Simulation summary

compound; case; theory; remark; log10 of the equilibrium fractional coverage by the intact molecule, ignoring reactions (250 °C)
amorphous SiO2 with 4.1 OH per nm²; trimethoxy(phenyl)silane adsorbed, 1.45 nm² cell, gas at 10 Pa; transition-state theory on ωB97M-V//r2SCAN+rVV10; "not checked against measurements; one patch of a glass that a learned potential made; the slab has a lower form"; -2.1
bare (0001) face of ruthenium; "HfCl4 adsorbed on a full inhibitor layer of trimethoxy(propyl)silane (bound by Si(nPr)(OMe)3 → SiC6H15O3* + ½ H2; 1.9 per nm²), 1.57 nm² surface unit cell, gas-phase pressure of 10 Pa"; transition-state theory on r2SCAN+rVV10; "not checked against measurements; with estimated vibrations"; -4.6